First-principles data

crystal & space group & case & method & remark & defect formation enthalpy ΔH_f [eV] \\
\hline
cubic Zr4CN3 & No. 221 & neutral carbon vacancy (VC), 32-site supercell, all Δμ = 0 relative to the elemental phases & PBEsol & doubtful & 1.24 \\
In2AlGaO6 & Cm & neutral Ga-on-In antisite (site 1 of 2), 30-atom cell, from the pure elements & PBEsol & - & -0.45 \\